First-principles data

Formula  Space group  System  Method  Remark  Result
β-Ga₂O₃  C2/m  iridium dopant on a gallium site, charge +1, spin 1/2, on the Ga site with 6 O at a mean 2.00 Å, about Cs symmetry, nucleus: Ga with 6 O at 1.91 to 2.14 Å, 3.13 Å from the atom with the most spin, mean of 2 alike  HSE06  the isotropic part lacks core polarization  A_iso(⁶⁹Ga) 21.6 MHz; dipolar hyperfine coupling T(⁶⁹Ga) (A∥ = A_iso + 2T) 1.23 MHz
amorphous indium gallium zinc oxide with an atomic ratio of In:Ga:Zn = 1:4:1  -  In atom (neighbours O at 2.05, 2.06, 2.06, 2.27 and 2.57 Å; H at 2.20 Å; nearest metal Ga at 3.18 Å; 2.2 Å from the defect) at an O vacancy holding one H (charge 0; as H on metal; the missing O was bonded to 1 In and 2 Ga; nearest metals Ga at 1.7 Å, Ga at 1.9 Å, In at 2.4 Å, Ga at 3.4 Å and Zn at 3.5 Å)  HSE06 on r2SCAN geometries  not checked against measurements; a learned potential made the glass; it may ionize in a larger cell; this method's Ga and In couplings were 30 to 70% too small in two measured radicals; the isotropic part lacks core polarization; this form is never the stable one in HSE06  isotropic ¹¹⁵In HFCC 267 MHz; smallest-magnitude eigenvalue of the In-115 hyperfine matrix 255 MHz; principal value of A(¹¹⁵In) with the second-largest magnitude 255 MHz; largest-magnitude principal value of the ¹¹⁵In hyperfine tensor 291 MHz
gaseous HfF3(NMe2)  -  name: (dimethylamido)trifluorohafnium  binary-encounter-Bethe (BEB) theory on G0W0 levels//ωB97X-D3(BJ)  not checked against measurements  total cross section for ionization by electron impact at 70 eV 14.9 Å²; total cross section for ionization by electron impact at 100 eV 15.2 Å²; total cross section for ionization by electron impact at 200 eV 13.0 Å²; total cross section for ionization by electron impact at 500 eV 8.10 Å²; total cross section for ionization by electron impact at 1000 eV 5.04 Å²
rutile TiO₂  P4₂/mnm  molybdenum dopant on a titanium site, charge +1, spin 1/2, about Cs symmetry, nucleus: O with 1 Mo at 1.96 Å and 2 Ti at 1.97 to 2.01 Å, 1.96 Å from the atom with the most spin, mean of 2 alike  HSE06  its structure isn't quite that of the measured centre  a_iso(¹⁷O) 1.75 MHz; ¹⁷O dipolar hyperfine coupling T (A∥ = a_iso + 2T) -7.29 MHz; oxygen-17 quadrupole coupling constant (QCC) -1.73 MHz; η 0.67; N↑ − N↓ in the atom's Voronoi cell 0.042 electrons; PAW-sphere p spin population of the atom 0.016 electrons
dissociation of adsorbed Si₂Cl₆ into adsorbed SiCl₂SiCl₃ and adsorbed Cl on Ni-terminated δ-Ni₂Si(100), axes ordered b < a < c, at a CH₂CHCH₂ precoverage of 1.9 nm⁻²  -  in-plane cell area 1.05 nm²  RPBE//rev-vdW-DF2  any barrier to entering the layer is left out; the saddle is mainly another motion than the bond's breaking  TS energy vs. gas-phase reactant 1.36 eV
wurtzite GaN  P6₃mc  arsenic–manganese complex (As_N–Mn_Ga), charge +1, spin 3/2, about Cs symmetry, nucleus: Mn with 3 N at 1.89 to 1.90 Å and 1 As at 2.28 Å, part of the defect and with the most spin  HSE06  transition-metal guests' couplings missed their lab check; the orbital term is left out, and may be large  A_iso(⁵⁵Mn) -65.9 MHz; axial hyperfine constant b(⁵⁵Mn) (A∥ = A_iso + 2b) -7.36 MHz
the gas-phase silylation ReF6 + Si2Cl6 → Re(SiCl3)F5 + SiCl3F  -  -  r2SCAN-D4//ωB97X-D3(BJ)  not checked against measurements; strong spin-orbit coupling is left out  ΔH‡(298 K) relative to separated reactants on the doublet surface 218.9 kJ/mol
hydroxylated bixbyite In₂O₃(111) substrate with 3.4 × 10¹⁴ bridging OH groups/cm²  -  Br atom (bonded to In of the surface; accepting an H bond from O) of reacted HBr (split into Br (on In) and H (on O)), surface coverage 0.56 nm⁻²  r2SCAN ΔSCF on r2SCAN+rVV10 geometries  not checked against measurements; other products may be lower  Br 3d5/2 binding energy minus that of Br bonded to H in gaseous HBr -4.36 eV; Br 3d5/2 CLS in the initial-state approximation, relative to Br bonded to H in isolated HBr molecules -1.94 eV; Br 3d5/2 BE shift due to final-state effects, referenced to Br bound to H in HBr vapor -2.42 eV
bilayer of GaSe-type Ga2SSe (S-Ga-Ga-Se from the bottom) midway between AbbA BaaB and AbbA CbbC stacking  -  stacking written from the bottom layer up, anion sites capitalized  LDA  not checked against measurements  ΔE w.r.t. AbbA BaaB stacking 13.94 meV per unit cell; vertical separation between the closest atomic planes of neighboring layers 3.203 Å; electrostatic potential difference (vacuum above minus vacuum below) 420.6 mV
hexagonal VSi₂  P6₂22  unsupported (101̄1) film with a thickness of 0.41 nm, made, atomic layers: 9, termination: Si on both faces, as-cut spacing to next Si layer: 0.60 Å, temperature: 300 K, transport direction: [112̄3̄]  r²SCAN  not checked against measurements; magnetic here, unlike the bulk, perhaps spuriously  conductance per unit width in the ballistic limit (Fermi energy shifted by -0.2 eV) 1.18 G₀/nm; conductance per unit width in the ballistic limit (Fermi energy shifted by -0.1 eV) 1.61 G₀/nm; conductance per unit width in the ballistic limit (Fermi energy shifted by +0.1 eV) 0.943 G₀/nm; conductance per unit width in the ballistic limit (Fermi energy shifted by +0.2 eV) 0.975 G₀/nm
the reaction Rh(EtCp)(cod)* → Rh(cyclo[CH2CH2CHCHCH2CHCHCH])(EtCp)* + H* on Rh(211) precovered with 7.9 O per nm²  -  1.78 nm² cell, cod: 1,5-cyclooctadiene  rev-vdW-DF2  this method missed its lab check on clean surfaces' barriers; the layer rearranges into a higher form than its reference, and a lower one may exist; it binds differently on the clean surface  ΔΔE_TS (covered − clean, each vs. gas phase) 2.37 eV
C-substituted InSb (F-43m, 6.25% C occupancy on the Sb site, 9.0×10²⁰ cm⁻³)  -  periodic doping, neutral charge state, lattice vectors held at pristine r2SCAN+rVV10 values, SOC off  r²SCAN  the same calculation in HSE06 missed its lab check  absorption-edge blueshift of the pristine host in the rigid-band approximation (RBA) at equivalent hole doping 0.615 eV; Drude effective mass for an equal density of holes in the rigid bands of the undoped host 0.400 m_e; unscreened plasmon energy of the undoped host at matched hole density in the rigid-band approximation (RBA) 1.76 eV
hexagonal SiC  P6₃mc  Si_C at a 90° C-core Shockley partial on the (0001) basal plane, 4H polytype, Burgers vector 1/3⟨1-100⟩, line along ⟨11-20⟩, glide plane (0001), core structure: glide set, with the single-period reconstruction, one defect per 12.3 Å of line  HSE06 on r2SCAN geometries  the same calculation in r2SCAN missed its lab check in Si; the clean core has a lower form, which was corrected for  Eb to the dislocation (q = 0, Eb > 0 attractive) 2.41 eV; Eb to the dislocation (q = +1, Eb > 0 attractive) 2.96 eV
third transition state in the aqueous cleavage of the Si-Ge bond of Si(OH)2-Ge on an edge of a ten-atom cage cut from silicon and capped with H, as on a (100) face, with Si elsewhere (a cluster model of SiGe) by F⁻  -  3 further explicit waters, etchant at 1 mol/L, associative path; at this point: H transfer  ωB97M-V/SMD//B3LYP-D4  -  net atomic charge of the silicon centre from intrinsic atomic orbitals 1.61 e; IAO-derived partial atomic charge on the Ge being displaced -0.27 e
missing O atom near the interface of amorphous ZrO₂ with amorphous SiO₂  -  at a depth of 1.4 Å in amorphous SiO₂ from interface 2, with 2 Si and 1 Zr nearest neighbors  HSE06  one site in one model; a metastable level; this method missed its lab check  trap energy ET − EV for the +1/0 transition, with respect to the a-SiO₂ valence band 3.56 eV; EC − Et (+1/0, a-SiO₂) 3.92 eV
cubic ZnS  F4̄3m  S vacancy at the intrinsic stacking fault on (111), net charge 0 e  r²SCAN  -  V_rel (far from the fault) -19.3 Å3